Simulation summary

We ran GGA-PBEsol on Ga3AlB2N6 (Cm) and found that its hole mass (harmonic mean over directions) is 0.665 m_e.
We ran GGA-PBE on monoclinic Al<sub>4</sub>AsPSb<sub>2</sub> (Pm, #6) and found that its hole mass (harmonic mean over directions) is 0.327 m_e, its shear modulus (Hill average) is 34.95 GPa, its Young's modulus (Hill average) is 87.76 GPa, its Poisson's ratio (Hill average) is 0.255 and its Vickers hardness (empirical estimate) is 5.278 GPa.
When CuBiSbCl (P3m1) (at 2 GPa) is calculated with GLLB-SC (remark: doubtful), the hole mass (harmonic mean over directions) is 0.192 m_e.
We ran GGA-PBEsol on orthorhombic Ti<sub>2</sub>ScKO<sub>6</sub> (Amm2, #38) and found that its hole mass (harmonic mean over directions) is 1.607 m_e.
We ran LDA on tetragonal TiHfCaBaO<sub>6</sub> (I-4, #82) (at 7.5 GPa) and found that its hole mass (harmonic mean over directions) is 1.184 m_e.
When orthorhombic SnSi<sub>2</sub>O<sub>6</sub> (C222, #21) is calculated with GGA-PBE (remark: doubtful), the hole mass (harmonic mean over directions) is 1.959 m_e.
We ran GGA-PBE on tetragonal KO<sub>4</sub>Br (I4<sub>1</sub>/a, #88) and found that its hole mass (harmonic mean over directions) is 6.401 m_e.
We ran r²SCAN on monoclinic Zn<sub>2</sub>MgO<sub>3</sub> (Cm, #8) and found that its hole mass (harmonic mean over directions) is 0.861 m_e.
When cubic ThO<sub>2</sub> (Fm-3m, #225) (-2% biaxial strain in the (001) plane) is calculated with PBEsol+D3(BJ)-ATM (remark: doubtful), the hole mass (harmonic mean over directions) is 1.147 m_e.
We ran LDA on monoclinic Ga<sub>3</sub>InCu<sub>4</sub>O<sub>8</sub> (C2/m, #12) (remark: doubtful) and found that its hole mass (harmonic mean over directions) is 3.009 m_e.
We ran SCAN on cubic SnMg<sub>4</sub>SiO<sub>8</sub> (F-43m, #216) (remark: doubtful) and found that its hole mass (harmonic mean over directions) is 3.485 m_e.
When Hf3ZrO8 (P-42m) is calculated with revPBE (remark: doubtful), the hole mass (harmonic mean over directions) is 1.253 m_e.
We ran rVV10 on cubic PtHfSi (F-43m, #216) and found that its hole mass (harmonic mean over directions) is 0.395 m_e, its shear modulus (Hill average) is 58.77 GPa, its Young's modulus (Hill average) is 156.5 GPa, its elastic constant C11 is 209.7 GPa and its elastic constant C12 is 126.7 GPa.
We ran LDA on Mo2S3Se (P3m1) (+2.4% uniaxial strain along [1-100]) and found that its hole mass (harmonic mean over directions) is 0.688 m_e, its energy relative to the unstrained cell is 6.621 meV/atom and its uniaxial stress, positive in tension is 4.951 GPa.
We ran r²SCAN on calcite-type GaBO3 (R-3c) (+2.4% biaxial strain in the (0001) plane) (remark: doubtful) and found that its hole mass (harmonic mean over directions) is 1.512 m_e.
When rhombohedral Tl<sub>2</sub>Cs<sub>2</sub>I<sub>3</sub>Cl<sub>3</sub> (R3m, #160) (+1% biaxial strain in the (0001) plane, other dimensions held) is calculated with GGA-PBEsol, the hole mass (harmonic mean over directions) is 0.684 m_e, the energy relative to the unstrained cell is 0.619 meV/atom and the mean in-plane stress, positive in tension is 0.354 GPa.
We ran revPBE on PbSrTi2O6 (P4/mmm) (at 20 GPa) and found that its hole mass (harmonic mean over directions) is 0.479 m_e.
We ran GGA-PBEsol on monoclinic Ga<sub>5</sub>P<sub>2</sub>As<sub>2</sub>Sb (Cm, #8) and found that its hole mass (harmonic mean over directions) is 0.104 m_e.
We ran r2SCAN+rVV10 on trigonal GaIn<sub>3</sub>Se<sub>2</sub>S<sub>2</sub> (P3m1, #156) and found that its hole mass (harmonic mean over directions) is 0.266 m_e.
We ran GGA-PBEsol on rhombohedral InAlO<sub>3</sub> (R32, #155) (on the lattice of ScInO3) (remark: doubtful) and found that its hole mass (harmonic mean over directions) is 7.227 m_e.
We ran r2SCAN+rVV10 on hexagonal ordered W<sub>0.5</sub>Mo<sub>0.5</sub>Te<sub>2</sub> (P-6m2, #187) (remark: doubtful) and found that its hole mass (harmonic mean over directions) is 1.283 m_e.
When double perovskite BiCuCs<sub>2</sub>Cl<sub>6</sub> (Fm-3m, #225) (at 4 GPa) is calculated with optB88-vdW, the hole mass (harmonic mean over directions) is 0.402 m_e.
When rhombohedral Al<sub>3</sub>Ga<sub>2</sub>P<sub>3</sub>As<sub>2</sub> (R3m, #160) (-1.5% biaxial strain in the (0001) plane) is calculated with GGA-PBE, the hole mass (harmonic mean over directions) is 0.242 m_e, the energy relative to the unstrained cell is 5.500 meV/atom and the mean in-plane stress, positive in tension is -2.680 GPa.
We ran LAK on monoclinic MnSe<sub>2</sub>O<sub>6</sub> (P2<sub>1</sub>/c, #14) and found that its hole mass (harmonic mean over directions) is 2.724 m_e and its largest spin moment on one atom is 2.890 μB.
When rhombohedral ordered In<sub>0.2</sub>Ga<sub>0.8</sub>N (R3m, #160) (+3% shear strain between [11-20] and [1-100]) is calculated with GGA-PBE, the hole mass (harmonic mean over directions) is 0.327 m_e, the energy relative to the unstrained cell is 3.483 meV/atom and the shear stress is 2.948 GPa.
When monoclinic GaInSc<sub>2</sub>S<sub>6</sub> (Cm, #8) (-1% biaxial strain in the (001) plane) is calculated with r2SCAN+rVV10, the hole mass (harmonic mean over directions) is 0.691 m_e.
When a sheet of GaTe is calculated with GGA-PBEsol, the hole mass (harmonic mean over directions) is 2.224 m_e.
We ran GGA-PBE on orthorhombic ZnHgCdS<sub>3</sub> (Imm2, #44) and found that its hole mass (harmonic mean over directions) is 0.198 m_e.
We ran GGA-PBEsol on Mg4SSeTe2 (P1) (remark: doubtful) and found that its hole mass (harmonic mean over directions) is 0.599 m_e.
We ran GGA-PBEsol on Ag3PS4 (Pmn21) (+1.2% biaxial strain in the (001) plane) and found that its hole mass (harmonic mean over directions) is 0.826 m_e, its energy relative to the unstrained cell is 1.404 meV/atom and its mean in-plane stress, positive in tension is 0.983 GPa.
We ran GGA-PBE on rorisite (CaFCl) (P4/nmm, #129) (+1.2% biaxial strain in the (100) plane) (remark: doubtful) and found that its hole mass (harmonic mean over directions) is 5.977 m_e.
We ran GGA-PBE on monoclinic Cr<sub>3</sub>KO<sub>8</sub> (C2/m, #12) (-2% uniaxial strain along [001]) (remark: doubtful) and found that its hole mass (harmonic mean over directions) is 2.434 m_e.